According to r²SCAN molecular dynamics, the recoil ejection of Br from the surface of reconstructed clean monoclinic HfO2(001) in which each replaced O then gave way to 2 Br, at 0.9 per nm² (single trajectory, topmost Br bonded to 1 surface Hf atom and given 6.005 eV of kinetic energy along the outward normal, 1.06 nm² supercell, T = 0 K) (remark: the fragment may still share charge with the slab where its flight was stopped) has a mag. moment on the Br (atomic spheres, 138.26 fs) of 0.29 Bohr magnetons.
At the r²SCAN molecular dynamics level, the recoil ejection of Br from the surface of initially clean a-InGaZnO4 carrying 3.4 HBr per square nanometre (single trajectory, topmost Br bonded to 1 surface In atom and given 4.614 eV of kinetic energy along the outward normal, 1.16 nm² supercell, T = 0 K) (remark: the fragment may still share charge with the slab where its flight was stopped; a learned potential made the glass) shows a mag. moment on the Br (atomic spheres, 155.8 fs) of 0.29 Bohr magnetons.